First-principles data

| compound | symmetry | system | theory | remark | result |
|---|---|---|---|---|---|
| β-Ga2O3 | C2/m | gallium-site sodium, charge -1, spin 1/2, on the Ga site with 6 O at a mean 2.00 Å, about C1 symmetry, nucleus: Na with 6 O at 2.11 to 2.28 Å, part of the defect, 2.28 Å from the atom with the most spin | HSE06 | the isotropic part lacks core polarization | ²³Na isotropic hyperfine coupling constant -3.29 MHz; anisotropic HFCC b for Na-23 (A_parallel = a + 2b) 2.81 MHz |
| In-Ga-Zn oxide (amorphous, 2:3:1 metal atomic ratio) | - | Ga atom (bonded to 4 O at 1.83 to 1.91 Å), pristine, quenched model 1 | HSE06 on r2SCAN geometries | such values missed their lab check; a learned potential made the glass | C_Q(⁷¹Ga) 21.6 MHz |
| LaF3 (0001) | - | ligand transfer F* + SiCl4 → Cl* + SiFCl3, which hands Cl to a top La atom (originally bonded to 9 F), 1.33 nm^2 surface supercell | ωB97M-V//r2SCAN+rVV10 | r2SCAN+rVV10 missed its lab check on barriers; other bonds change too | reaction barrier with respect to the adsorbed reactant 0.39 eV; transition-state energy relative to the separated reactants -0.31 eV; energy barrier of the back reaction from the adsorbed products 1.11 eV; effective activation energy Ea,eff (largest uphill climb from any state to a later one, desorption included) 0.68 eV |
| electron-impact production of H⁺ from gaseous NbH with neutral Nb and 2 free electrons in the final state | - | - | B2GP-PLYP-D3(BJ)//ωB97X-D3(BJ) | not checked against measurements | thermochemical threshold at 0 K 16.23 eV |
| an isolated pair of neutral Cu and Sn atoms | - | lowest electronic state found, classical scattering by the repulsive part of the potential, Cu striking Sn at rest, by laboratory energy | scalar-relativistic r2SCAN | not checked against measurements | Sn(E = 154 eV) 303 eV Å²; Sn(E = 461 eV) 587 eV Å²; Sn(E = 1535 eV) 1060 eV Å²; Sn(E = 4606 eV) 1700 eV Å² |
| single Y atom on free-standing graphene with a divacancy co-doped by N and O alternating over its 4 rim sites | - | - | r2SCAN+rVV10 | this method missed its lab check | E_ads at the most favorable site, referenced to the isolated atom, positive for binding 6.49 eV; transition-state energy relative to the isolated atom, for passage through the sheet -4.59 eV; energy change on moving one Y atom from the bulk to its most stable site -2.15 eV; energy change on moving one Y atom from the bulk to the transition state for crossing the sheet -0.25 eV; ΔE at the most stable site, relative to an adatom on the defect-free sheet -4.74 eV; ΔETS for passing through the sheet (ref. adatom on pristine sheet) -2.84 eV |
| gas-phase dissociation As(OMe) → As + OCH3 | - | - | CCSD(T)//ωB97X-D3(BJ) | not checked against measurements | bond dissociation energy (BDE) at 0 K 2.65 eV |
| Si3Ge (space group P-4m2) in which In replaces 1.56% of the Ge atoms (1.9×10²⁰ cm⁻³) | - | ordered alloy phase, periodic dopants in the neutral charge state, undoped r2SCAN lattice vectors, spin-orbit effects omitted | LAK on r2SCAN geometries | not checked against measurements | hole–dopant coupling strength (RMS matrix element × cell volume, Δk = 0.40 Å⁻¹, 0.08 eV from the VBM) 360 eV Å³ |
| Ca/Ge co-substituted wurtzite GaN with cation-site fractions of 16.7% Ca and 16.7% Ge | - | zero external stress, random alloy modelled by one Ga32Ca8Ge8N48 SQS | PBEsol | not checked against measurements | c-axis longitudinal speed of sound under open-circuit conditions 7.10 km s⁻¹ |
| TiN(111), with a full layer of O in the places of the next N, and H on one O in three | - | surface Ti atom (bonded to 2 O and 3 N, and to N of the adsorbate; 1.0 Å below the adsorbate-free surface's top heavy atom; one of 2 alike) beside adsorbed atomic N, coverage 1.08 per nm² | RPBE ΔSCF on r2SCAN+rVV10 geometries | its lab check passed, but had no case like this; an idealized termination; its calibration, in a metal, may not carry over; a bond of the surface opens | Ti 2p3/2 XPS peak position on a Fermi-referenced binding-energy scale calibrated with one measured line 455.31 eV |
| bare Au(111) facet | - | reaction SiMe3(NMe2) → SiMe3* + NMe2* (dissociative adsorption), periodic surface cell, 1.16 nm² | rev-vdW-DF2//r2SCAN+rVV10 | r2SCAN+rVV10 missed its lab check on barriers; a structure isn't fully relaxed | reverse activation energy 0.50 eV |
| gas-phase dissociation Ti(MeCp)I3⁺ (rearranged) → TiI3 + MeCp⁺ | - | - | ωB97M-V//ωB97X-D3(BJ) | not checked against measurements; the double hybrid and the other functionals disagree; a ground state's spin is unsure | energy of dissociation at 0 K 2.86 eV |
| isolated system of one neutral lithium atom and one neutral aluminum atom | - | lowest electronic state found, classical scattering, repulsive part of the potential, Al projectile on a stationary Li target, lab-frame energy | scalar-relativistic r2SCAN | not checked against measurements | Sn(E = 489 eV) 212 eV Å²; Sn(E = 1466 eV) 299 eV Å²; Sn(E = 4888 eV) 321 eV Å²; Sn(E = 14663 eV) 290 eV Å² |
| pseudomorphic Cu on Ag(111) | - | 3 monolayers | r2SCAN+rVV10 | - | workfunction 4.48 eV; nearest-neighbor distance from the first layer to substrate Ag 2.67 Å; Bader charge q per atom, first atomic layer 0.05 e; absolute value of the Hirshfeld-projected spin moment per atom, top layer 0.00 μB; d-band center of the top layer relative to the Fermi level -2.14 eV |
| Al/Ir-terminated IrAl(110) with an adlayer of C atoms | - | cell cross-section 1.02 nm^2 | rev-vdW-DF2 | - | work function Φ at 5.9 nm⁻² 5.34 eV; layer-averaged Bader charge of the adsorbates at a surface density of 5.9 nm⁻² -1.12 e |
| clean Si0.25Ge0.75(001)-2×1 | - | band of the Si-H stretch of SiH3 bonded to Si (the lower in wavenumber of 2 such; one mode per cell) at the reacting site after the step Si2H6(g) → Si2H5* + H* (at the two atoms of one dimer (bare Si and bare Si)), supercell cross-section 2.5 nm² | rev-vdW-DF2 | the product may have lower forms | harmonic frequency ω 1919 1/cm |